## gaseous RuMeF, name: fluoro(methyl)ruthenium
ωB97M-V//ωB97X-D3(BJ) results
multiplicity of the electronic ground state: 5

## gaseous CoCl2(C2H4)⁻, anion of: dichloro(ethylene)cobalt
ωB97M-V//ωB97X-D3(BJ) results
multiplicity of the electronic ground state: 3

## gaseous Sn(hfac)2, hfac: hexafluoroacetylacetonato
ωB97M-V//PBE0-D3(BJ) results
ground-state spin multiplicity (2S+1): 1

## gaseous OsO2F⁻, anion of: fluorodioxoosmium
ωB97M-V//ωB97X-D3(BJ) results
multiplicity of the electronic ground state: 1

## gaseous Mn(CO)4⁺, cation of: tetracarbonylmanganese
ωB97M-V//ωB97X-D3(BJ) results
remark: a ground state's spin is unsure
multiplicity of the electronic ground state: 5

## gaseous Sb(OMe)2⁻, anion of: dimethoxoantimony
ωB97M-V//ωB97X-D3(BJ) results
multiplicity of the electronic ground state: 1

## gaseous CoH(CO)2, name: dicarbonylhydridocobalt
ωB97M-V//ωB97X-D3(BJ) results
multiplicity of the electronic ground state: 3

## gaseous WCl2Br2⁻, anion of: dibromodichlorotungsten
ωB97M-V//ωB97X-D3(BJ) results
multiplicity of the electronic ground state: 4

## gaseous Ir(CNMe)⁺, cation of: (methyl isocyanide)iridium
ωB97M-V//ωB97X-D3(BJ) results
multiplicity of the electronic ground state: 3

## gaseous Hf(OH)2
ωB97M-V//PBE0-D3(BJ) results
ground-state spin multiplicity (2S+1): 1

## gaseous Cr(C2H4)(CO)5
ωB97M-V//PBE0-D3(BJ) results
ground-state spin multiplicity (2S+1): 1

## gaseous RuI3
ωB97M-V//PBE0-D3(BJ) results
ground-state spin multiplicity (2S+1): 4

## gaseous AuBr3⁺, rearranged, cation of: gold tribromide
ωB97M-V//ωB97X-D3(BJ) results
multiplicity of the electronic ground state: 2

## gaseous MoCpH(CO)⁺, cation of: carbonyl(cyclopentadienyl)hydridomolybdenum
ωB97M-V//ωB97X-D3(BJ) results
multiplicity of the electronic ground state: 2

## gaseous FeBr
ωB97M-V//PBE0-D3(BJ) results
remark: a ground state's spin is unsure
ground-state spin multiplicity (2S+1): 4

## gaseous V(NEtMe)2⁺, cation of: bis(ethylmethylamido)vanadium
ωB97M-V//ωB97X-D3(BJ) results
multiplicity of the electronic ground state: 3